Computed values

r²SCAN predicts that substitutional Sb on the Si site at the Lomer dislocation core in silicon (Si) (No. 227) (Burgers vector 1/2⟨110⟩, line along ⟨110⟩, glide plane (001), core structure: 5/7 ring, one defect per 15.4 Å of line) (remark: not checked against measurements; the crystal between the cell's cores is strongly sheared) has a +1/0 charge-state transition energy at the dislocation core, referenced to the bulk valence band edge of 0.47 eV.